Compound & Functional & log₁₀ of the free-hole density n_h in cm⁻³ & Common logarithm of the compensating charge per cubic centimetre & Supersaturation of the dopant [eV] \\
\hline
4H-SiC with aluminum doping of 10^18.1 cm⁻³ for a growth temperature of 1350 °C and an anion share of 1 & HSE06 defect energies in mass action & 17.12 & 12.11 & -0.525 \\